Computed values

BaSrBiInO$_6$ (F-43m, #216) was studied in r²SCAN, where its V$_{zz}$ at the Ba nucleus equals 0.00 ×10²¹ V/m², its V$_{zz}$ at the Sr nucleus equals 0.00 ×10²¹ V/m², its V$_{zz}$ at the Bi nucleus equals 0.00 ×10²¹ V/m², its V$_{zz}$ at the In nucleus equals 0.00 ×10²¹ V/m², its V$_{zz}$ at the O nucleus equals 11.1 ×10²¹ V/m² and its η of the EFG at O equals 0.13.
Within r²SCAN+rVV10, KAmBr$_3$ (Cmcm, #63) is found to have an electron effective mass m* of 0.56 m₀.
YTaGe (I4/mmm) was studied in r²SCAN, where its V$_{zz}$ at the Y nucleus equals -3.30 ×10²¹ V/m², its η of the EFG at Y equals 0.00, its V$_{zz}$ at the Ta nucleus equals 8.22 ×10²¹ V/m², its η of the EFG at Ta equals 0.68, its Ta quadrupolar coupling magnitude equals 630 MHz and its highest pure quadrupole resonance frequency of tantalum equals 128 MHz.
Within r²SCAN, Li3Mn3VS8 (R-3m) is found to have a Mn magnetic moment of 3.68 μB and a V magnetic moment of 1.53 μB.